Simulation summary

NH2/H-terminated Si(100)-(2×1) (one of each per dimer, all NH2 on the same side of the dimer row), cell's unreacted Si-H bonds (3, held in place) around the step N-H* + SiMe3(NMe2) → N-SiMe3* + HNMe2, cell covering 1.2 square nanometres / PBEsol Born charges (remark: not checked against measurements; the product may have lower forms; rough, from few k-points) / total IR intensity of their stretching modes after the reaction step (electric field normal to the surface): 44 km/mol